Simulation summary

[r2SCAN+U] FeK2O4 (Pnma): ρ = 2.89 g/cc, energy relative to competing phases = 73 meV atom⁻¹; vs observed: density 2.829 g/cm³
[HSE06] ClLuO (P4/nmm): ρ = 6.70 g/cc
[r²SCAN] B6N4O4Pb (C2): ρ = 4.03 g/cc, energy relative to competing phases = 32 meV atom⁻¹, cohesive energy (E_coh) = 6.46 eV/atom
[r²SCAN] B4LuNb (P6/mmm): ρ = 8.63 g/cc, cohesive energy (E_coh) = 6.79 eV/atom, N(E_F) = 0.16 per eV per atom
[PBE] OsSi2Tb (Cmcm), non-spin-polarized: ρ = 9.35 g/cc, N(E_F) = 0.50 per eV per atom
[r²SCAN] K2MnO6W (Fm-3m): ρ = 6.06 g/cc, cohesive energy (E_coh) = 5.16 eV/atom
[r2SCAN+rVV10] AlSbF6 (R-3): ρ = 4.23 g/cc, energy relative to competing phases = 107 meV atom⁻¹, cohesive energy (E_coh) = 4.58 eV/atom
[r2SCAN+rVV10] BaGeHgS4 (Ama2): ρ = 4.83 g/cc, energy relative to competing phases = -11 meV atom⁻¹, cohesive energy (E_coh) = 3.81 eV/atom
[r2SCAN+D4] Cl9SSb (R-3m): ρ = 2.64 g/cc, energy relative to competing phases = -43 meV atom⁻¹
[r²SCAN] KTa(BO3)2 (R-3m): ρ = 4.46 g/cc, energy relative to competing phases = 15 meV atom⁻¹, cohesive energy (E_coh) = 6.59 eV/atom
[r²SCAN] Cu2Ga2Mn6Pt9 (P4mm): ρ = 13.85 g/cc, energy relative to competing phases = 59 meV atom⁻¹, cohesive energy (E_coh) = 5.03 eV/atom, N(E_F) = 0.19 per eV per atom
[r²SCAN] AuBiSr (P63mc): ρ = 9.13 g/cc, cohesive energy (E_coh) = 3.35 eV/atom, N(E_F) = 0.04 per eV per atom
[PBE] B2H8KP (Imm2): ρ = 1.09 g/cc, energy relative to competing phases = -4 meV atom⁻¹, cohesive energy (E_coh) = 3.19 eV/atom
[r²SCAN] Ba3F10Sr2 (R-3m): ρ = 4.69 g/cc, energy relative to competing phases = 14 meV atom⁻¹, cohesive energy (E_coh) = 5.42 eV/atom
[r2SCAN+rVV10] CsK2Sb (Fm-3m): ρ = 3.54 g/cc, energy relative to competing phases = -33 meV atom⁻¹, cohesive energy (E_coh) = 1.95 eV/atom
[r²SCAN] rock-salt AsPa: ρ = 10.52 g/cc, cohesive energy (E_coh) = 5.83 eV/atom, N(E_F) = 0.821 per eV per atom